Computed values

Si0.5Ge0.5(100)-(2×1) slab whose dimer atoms each carry one Cl, surface Si atom (bonded to Cl and 2 Ge, and to O of the adsorbate; 2.0 Å below the adsorbate-free surface's top heavy atom) beside reacted RuO4 (split into O2Ru (on Ge and Si), O (on Ge and Si) and O (on Si)), surface concentration Γ = 0.82 nm⁻² by r2SCAN on r2SCAN+rVV10 geometries (remark: one random arrangement of the alloy; other products may be lower) → Bader charge of Si (ground state) 1.90 e, Bader charge of Si (with the core hole, counting its charge) 1.22 e
bare Co(0001), surface Co atom (bonded to 9 Co, and to C of the adsorbate; 0.1 Å above the adsorbate-free surface's top heavy atom; one of 3 alike) beside the adsorbed product of the step InMe3 → InMe2* + Me*, coverage 1.19 per nm² by r2SCAN ΔSCF on r2SCAN+rVV10 geometries (remark: its lab check passed, but had no case like this; its calibration, in a metal, may not carry over; the product may have lower forms; about the mean of a spin-split line) → core-level Co 2p3/2 binding energy (from the Fermi level, calibrated to one measured line) 778.36 eV
amorphous indium gallium zinc oxide with an atomic ratio of In:Ga:Zn = 1:3:6, Ga atom (bonded to 4 O; 3.43 Å from the defect) at an O vacancy (charge 0; the missing O was bonded to 1 Ga and 3 Zn; nearest metals Zn at 1.5 Å, Ga at 2.2 Å, Zn at 2.4 Å, Zn at 2.6 Å and Ga at 3.1 Å) by HSE06 on r2SCAN geometries (remark: such values missed their lab check; a learned potential made the glass; it may ionize in a larger cell) → quadrupole coupling C_Q of ⁷¹Ga -14.6 MHz
α-Al2O3, aluminum-site molybdenum, charge +1, spin 1, about C1 symmetry, nucleus: Al with 6 O at 1.85 to 1.98 Å, 3.55 Å from the atom with the most spin, mean of 2 alike by HSE06 → quadrupole coupling eQVzz/h of ²⁷Al 1.53 MHz, field-gradient asymmetry η 0.59, net spin on the atom (in its Voronoi cell) 0.003 electrons, net s spin on the atom (in its PAW sphere) 0.001 electrons, net p spin on the atom (in its PAW sphere) 0.002 electrons, net d spin on the atom (in its PAW sphere) 0.001 electrons
Si4O5N2 on Si(001), Si atom (bonded to 3 O at 1.59 to 1.73 Å and 1 N at 1.68 Å; 1.8 Å from the defect's centre; 1.4 Å into the amorphous Si4O5N2 from the interface) at an N vacancy (charge +1; 1.9 Å into the amorphous Si4O5N2 from the interface) in a stack by HSE06 ΔSCF (remark: atoms' shifts narrowly missed their lab check; one small model of the interface; atoms move off their sites; the frozen core made Si's shifts 12% too large in test molecules) → core-level Si 2p binding-energy shift (relative to the same atom without the defect) 1.50 eV
N replacing O near the interface of SiO2 on the polar GaN surfaces, depth 2.6 Å in a-SiO2 from interface 2 with the N face (000-1) of GaN, site with 2 Si neighbours by HSE06 (remark: one site in one model; includes a wider rearrangement of the stack; not converged with the cell's size; this method missed its lab check) → transition level above valence band of amorphous SiO2 (+2/+1) 1.76 eV, transition level below conduction band of amorphous SiO2 (+2/+1) 5.71 eV
adsorbate-free rutile-type SnO2(110), ligand transfer O* + CF4 → O-CF3* + F*, which hands F to a top Sn atom (originally bonded to 5 O), 1.29 nm² surface cell by transition-state theory on HSE06-D3(BJ)//r2SCAN+rVV10 (remark: not checked against measurements; sensitive to the slab's thickness) → log10 of the rate of crossing the barrier in s⁻¹ (from the gas at 1 Torr, per free site, 150 °C) -19.6, log10 of the rate of crossing the barrier in s⁻¹ (from the gas at 1 Torr, per free site, 250 °C) -15.4, log10 of the rate of crossing the barrier in s⁻¹ (from the gas at 1 Torr, per free site, 350 °C) -12.5, log10 of the rate constant of crossing the barrier in s⁻¹ (from the adsorbed state, 150 °C) -12.6, log10 of the rate constant of crossing the barrier in s⁻¹ (from the adsorbed state, 250 °C) -7.9, log10 of the rate constant of crossing the barrier in s⁻¹ (from the adsorbed state, 350 °C) -4.6
gaseous MnEt(CO)5, name: pentacarbonyl(ethyl)manganese by ωB97X-D3(BJ) → Hirshfeld charge on the Mn atom -0.04 e, Hirshfeld charge on the ethyl ligand -0.12 e, least positive Hirshfeld charge on one carbonyl ligand -0.01 e, most positive Hirshfeld charge on one carbonyl ligand 0.04 e
hydroxylated monoclinic ZrO2(-111), with 4.5 bridging OH per nm², surface O atom (bonded to 3 Zr, and to Zr of the adsorbate; 1.0 Å below the adsorbate-free surface's top heavy atom; one of 2 alike) beside the adsorbed product of the step O-H* + O-Zr(NMe2)3* → (O)2Zr(NMe2)2* + HNMe2 (earlier: Zr(NMe2)4 binds at O-H and loses NMe2 as HNMe2), coverage 0.75 per nm² by r2SCAN on r2SCAN+rVV10 geometries (remark: the product may have lower forms) → Bader charge of O (ground state) -1.36 e, Bader charge of O (with the core hole, counting its charge) -0.84 e, range of the initial-state O 1s shifts over the like atoms (highest less lowest) 0.14 eV
fluorinated bixbyite In2O3(111), with 3.4 F per nm², ligand transfer F* + GaCl3 → Cl* + GaFCl2, which hands Cl to a top In atom (originally bonded to 3 O and 3 F), 1.78 nm² cell by rev-vdW-DF2//r2SCAN+rVV10 (remark: not checked against measurements) → energy of the most strongly bound state found (relative to the separated reactants) -1.98 eV, reaction energy (from the most strongly bound state found to the separated products) 1.95 eV
O vacancy near the interface of orthorhombic Hf0.5Zr0.5O2(100) on amorphous Al2O3, 2.1 Å into the orthorhombic Hf0.5Zr0.5O2 from interface 1, total charge +1, reaction: H in the O vacancy → the vacancy + H on a nearby anion by r2SCAN + harmonic transition-state theory (remark: one path at one site in one model; only H's modes are counted; no tunnelling; not checked against measurements) → kinetic isotope effect on the forward rate, hydrogen over deuterium (at 125 °C) 0.7, kinetic isotope effect on the forward rate, hydrogen over deuterium (at 400 °C) 1.0
α-cristobalite SiO2(101) with a single-silanol density of 4.9 nm⁻², reaction Ta-O-H* + TiCl4 → Ta-O-TiCl3* + HCl (next cycle's ligand exchange; following O-H* + TaCl5 → O-TaCl4* + HCl and then O-TaCl4* + H2O → O-TaCl3(OH)* + HCl and then O-TaCl3(OH)* + H2O → O-TaCl2(OH)2* + HCl and then O-TaCl2(OH)2* + H2O → O-TaCl(OH)3* + HCl and then O-TaCl(OH)3* + H2O → O-Ta(OH)4* + HCl; the grafted Ta is bonded to one O and one OH of the surface), 1.63 nm² supercell by r2SCAN+rVV10 (remark: not checked against measurements) → adsorption energy before reaction (negative if bound) -1.44 eV, reaction energy (from the separated reactants to the separated products) -0.72 eV, reaction energy (from the separated reactants to the adsorbed products, before desorption) -0.77 eV, desorption energy of the gaseous product 0.04 eV
first transition state in the aqueous oxidation of the Si-Si bond of SiH-Si at a corner of a ten-atom cage cut from silicon and capped with H, as on a (111) face (a cluster model of silicon) by peracetic acid with HF, 3 further explicit waters, etchant at 1 mol/L, its parts already together, multistep oxidation; at this point: Si-O forms and H transfer by B3LYP-D4/C-PCM → Si-Si distance (bond to the leaving group) 2.346 Å, magnitude of the imaginary frequency 161 cm-1, Si-O distance (forming bond) 2.014 Å, angle between the forming bond and the bond to the leaving group 93 degrees
W(110) (clean surface), C atom (bonded to 2 H, C and Ru, and to W of the surface) of intact adsorbed RuCpEt(CO)2, surface concentration Γ = 0.88 nm⁻² by r2SCAN+rVV10 → shortest bond length C-H 1.09 Å, longest bond length C-H 1.18 Å, bond length C-C 1.52 Å, bond length C-Ru 2.14 Å, bond length C-W (to the surface) 2.47 Å, height above the adsorbate-free surface's top heavy atom 2.7 Å
diamond cubic Si, defect pair of a zinc substitutional and cobalt at an interstitial site, charge 0, spin 1/2, about Cs symmetry, nucleus: Co with 1 Zn at 2.40 Å and 9 Si at 2.46 to 2.84 Å, part of the defect and with the most spin by HSE06 (remark: transition-metal guests' couplings missed their lab check; the ground state is unsure; may be spin-contaminated; the orbital term is left out, and may be large) → isotropic ⁵⁹Co hyperfine coupling a -191 MHz, axial ⁵⁹Co hyperfine coupling b (A∥ = a + 2b) -22.9 MHz
ordered Hf0.5Zr0.5O2 (Pc, No. 7), hafnium-site tungsten, polar orthorhombic phase, Hf and Zr in alternate (001) planes, charge -1, spin 3/2, about C1 symmetry, nucleus: O with 2 Zr at 2.01 to 2.14 Å and 1 W at 2.06 Å, 2.06 Å from the atom with the most spin by r2SCAN on HSE06 geometries (remark: in a test radical the isotropic part was over 25% off the all-electron value) → isotropic ¹⁷O hyperfine coupling a -4.88 MHz, axial ¹⁷O hyperfine coupling b (A∥ = a + 2b) 1.82 MHz